Calculated properties

Task: estimate the PET-OMat-S (machine-learned potential) result for Sn2LiNaBr6 (R3, rhombohedral).
Answer: E_f -1.22 eV/atom

Q: What does PBEsol+D3 give for GaSrPO (P3m1, trigonal)?
A: The E_f is -1.66 eV/atom.

Q: What does MACE-MPA-0 (machine-learned potential) give for LaAu2Zn2 (I4/mmm)?
A: The E_f is -0.57 eV/atom.

Q: What does BLYP give for BeCuAgGeSe4 (I-4)?
A: The E_f is -0.36 eV/atom.

Q: What does PET-MAD-S 1.6+D3(BJ) (machine-learned potential) give for CaSiAs2 (I-42d, tetragonal)?
A: The E_f is -0.71 eV/atom.

Task: estimate the RPA@r²SCAN result for ZnMgNa2As2 (P-4m2, tetragonal) (remark: doubtful: it includes the strain energy of another functional's geometry).
Answer: E_f -0.55 eV/atom

Q: What does TM give for ZnCaOSe (P6_3mc, hexagonal)?
A: The E_f is -1.81 eV/atom.

Task: estimate the PBEsol result for Al2Ga3In2Sb7 (R3m, rhombohedral).
Answer: E_f -0.09 eV/atom

Q: What does rMS-RPBEl give for Si2GeAl (Cm, monoclinic)?
A: The E_f is 0.26 eV/atom.

Task: estimate the LDA result for CaBi2 (Cmcm).
Answer: E_f -0.64 eV/atom

Task: estimate the r2SCAN result for Hf3TiS8 (C2/m).
Answer: E_f -1.64 eV/atom

Task: estimate the r²SCAN+SOC result for MoSc2C2 (C2/c, monoclinic).
Answer: E_f -0.63 eV/atom

Task: estimate the rev-vdW-DF2 result for LaNiCuGa (R3m) (remark: doubtful: it includes the strain energy of another functional's geometry).
Answer: E_f -0.43 eV/atom

Q: What does r2SCAN give for wurtzite AlAs?
A: The E_f is -0.63 eV/atom.
In experiments on AlAs (F-43m), the formation enthalpy is -116.3 kJ/mol, or -0.6027 eV/atom (298.15 K).

Q: What does r2SCAN give for In8P5Sb3 (Pm)?
A: The E_f is -0.28 eV/atom.

Q: What does r2SCAN give for Ti2CaSrO6 (Imm2, orthorhombic)?
A: The E_f is -3.44 eV/atom.

Task: estimate the r²SCAN+D3(BJ)-ATM result for LaPdZn2 (R3m).
Answer: E_f -0.53 eV/atom

Q: What does rVV10 give for Sn3TiS5Se3 (P3m1, trigonal)?
A: The E_f is -0.61 eV/atom.

Task: estimate the LDA result for Rb2TeCl6 (I4/m, tetragonal).
Answer: E_f -1.48 eV/atom
As measured, Rb2TeCl6 (Fm-3m) has a formation enthalpy of -1237 kJ/mol (single crystal, 298 K).

Task: estimate the MACE-MPA-0 (machine-learned potential) result for AlGa3P3N (Pmm2, orthorhombic).
Answer: E_f -0.47 eV/atom

Q: What does LDA give for NbVC2 (I4_1/amd, tetragonal) (remark: doubtful: it includes the strain energy of another functional's geometry)?
A: The E_f is -0.49 eV/atom.

Task: estimate the PBEsol result for Ce2AuZnSi2 (P-6m2).
Answer: E_f -0.62 eV/atom

Task: estimate the LDA result for GaIn5P5As (P3m1, trigonal) (remark: doubtful: it includes the strain energy of another functional's geometry).
Answer: E_f -0.21 eV/atom

Task: estimate the optB88-vdW result for Li2SiSSe2 (Cmc2_1, orthorhombic).
Answer: E_f -1.00 eV/atom